Simulation summary

Q: What does PBEsol give for FePt2Cu (P4/mmm) (remark: not the ground state)?
A: The density is 15.74 g/cm³, the average nearest-neighbor distance is 2.632 Å, the unit-cell parameter a is 3.897 Å, the c-axis lattice parameter is 3.539 Å and the ⟨d⟩ from the Cu site to its 12 NNs is 2.674 Å.
Measurements on it find a density of 15.62 g/cm³ (tulameenite, calculated from X-ray cell) and a = 3.891, c = 3.577 Å (tulameenite).

Q: What does PBE give for PtCo₂RuSi₈ (R3m)?
A: The density is 6.209 g/cm³, the average nearest-neighbor distance is 2.344 Å, the unit-cell parameter a is 3.860 Å, the c-axis lattice parameter is 39.72 Å and the ⟨d⟩ from the Pt site to its 8 NNs is 2.509 Å.